{"formula": "Mn3VTe8", "sg": "#166", "xc": "r²SCAN+rVV10", "magnetic moment [μB per atom]": 0.90}
{"formula": "stannite-type copper cobalt germanium sulfide", "xc": "DFT-r2SCAN", "magnetic moment [μB per atom]": 0.00}
{"formula": "CrTeI", "sg": "#59", "xc": "r²SCAN+rVV10", "magnetic moment [μB per atom]": 1.01}
{"formula": "MgNi2O4", "sg": "#88", "xc": "r²SCAN+U", "magnetic moment [μB per atom]": 0.29}